DFT results

| Crystal | Space group | Case | Theory | Phonon frequency below which 50% of the heat is carried [cm⁻¹] | Phonon frequency below which 90% of the heat is carried [cm⁻¹] |
|---|---|---|---|---|---|
| B$_6$As | R-3m | at 300 K | r²SCAN | 115 | 266 |
| Ba$_2$Ta$_{15}$O$_{32}$ | R-3 | at 300 K | r²SCAN | 44 | 153 |